Calculated properties

formula & space group & case & theory & result \\
\hline
monoclinic Pb$_{4}$GeSn$_{3}$ & P2, No. 3 & uniaxially strained by +1% along [001] & LAK & density of electronic states g(E) within roughly 0.2 eV on either side of the Fermi level 0.141 states/eV per atom \\
trigonal InGaN$_{2}$ & P3m1, No. 156 & - & DFT (PBEsol) & m$_{e}$* 0.05 m_0 \\
monoclinic Ga$_{8}$P$_{5}$As$_{3}$ & Pm, No. 6 & under biaxial strain of +1.5% in the (100) plane & DFT (PBE) & mean atomic volume 22.4 Å3/atom \\
AgAu2Sn & F-43m & on the lattice of AgCu2Sn & DFT (PBEsol) & density of electronic states g(E) within roughly 0.2 eV on either side of the Fermi level 0.231 states/eV per atom; Fermi velocity averaged over the Fermi surface 10.56 10⁵ m/s \\
L12 VPd$_{3}$ & - & - & revPBE & total magnetic moment per atom 0.32 Bohr magnetons per atom \\
rhombohedral InGaS$_{2}$ & R3m, No. 160 & - & DFT-LDA & reciprocal of the direction-averaged inverse hole effective mass 0.249 m_0 \\
monoclinic Ba$_{2}$Al$_{4}$AsP$_{3}$ & P2$_{1}$, No. 4 & uniaxially strained by -1% along [100] & DFT (PBE) & mean atomic volume 25.1 Å3/atom \\
rhombohedral Ti$_{7}$CN$_{6}$ & R$\bar{3}$m, No. 166 & uniaxially strained by -2.4% along [1$\bar{1}$00] & PET-MAD-S 1.6 (machine-learned potential) & energy difference ΔE with respect to the unstrained lattice 6.427 meV/atom; uniaxial tensile stress (negative in compression) -8.907 GPa \\